Computed values

[r2SCAN+rVV10] SnGe2S5 (space group R3m): theoretical density = 3.64 g/cm³, energy relative to the most stable decomposition products = 41 meV/atom, E_coh per atom = 3.76 eV atom⁻¹